Calculated properties

formula	space group	system	method	remark	result
CoCu3	I4/mmm	-	PBEsol+DMFT	-	largest lasting moment of a d shell in the paramagnet 1.236 μB; largest instantaneous moment of a d shell 1.665 μB; mass enhancement of the quasiparticles 4.096
ScIn2AlN4	P4/mmm	-	HSE06 hybrid DFT	-	calculated smallest direct gap 2.460 eV
ZrPdGe2	P4/nmm	on the lattice of ZrCoGe2	r2SCAN meta-GGA	-	mean distance to the nearest neighbour 2.632 Å; mean distance from the Pd site to its 4 nearest neighbours 2.551 Å
C8H4N2Se2	P21/c	-	evGW0@PBEsol	-	calculated smallest direct gap 4.983 eV
Sc2SSe2	Immm	-	SCAN	-	calculated smallest direct gap 1.364 eV
pyrochlore Bi2Sn2O7	Fd-3m	-1% uniaxial strain along [110]	PET-MAD-S 1.6+D3(BJ) (machine-learned potential)	-	energy relative to the unstrained cell 0.837 meV/atom; uniaxial stress, positive in tension -2.009 GPa
Zr4NiGaN2	P-6m2	on the lattice of Ti4NiGaN2	DFT (PBEsol)	-	density of states within about 0.2 eV of the Fermi level 0.544 states/eV per atom
RbScGaF7	Imma	-	evGW0@r²SCAN	-	calculated band gap 9.80 eV
CaCu	P63/mmc	-	SevenNet-l3i5 (machine-learned potential)	-	bulk modulus 20 GPa
ScNb3Co8	R3m	on the lattice of ScZr3Co8	HSE06 hybrid DFT	-	density of states within about 0.4 eV of the Fermi level 0.524 states/eV per atom; spin polarisation near the Fermi level 7.47 %; largest spin moment on one atom 1.954 μB
ZrRhGa	Pnma	-	OFR2	-	density of states within about 0.4 eV of the Fermi level 0.579 states/eV per atom; energy relative to the P-62m structure 30.30 meV/atom
CTe2	Pa-3	-	DFT-LDA	-	calculated band gap 0.81 eV
BaScAuTe3	Cmcm	-0.8% biaxial strain in the (001) plane	AK13	-	calculated band gap 0.98 eV
NbNi3	R-3m	-	SevenNet-l3i5 (machine-learned potential)	without LO-TO splitting	highest zone-center phonon 268 cm⁻¹
YAuSnS3	Cmcm	+1.5% biaxial strain in the (001) plane, other dimensions held	DFT (PBEsol)	doubtful	electron effective mass 0.41 electron masses
Y2MnNi4As3	P-4m2	-	MS1	doubtful: it includes the strain energy of another functional's geometry	formation energy -0.78 eV per atom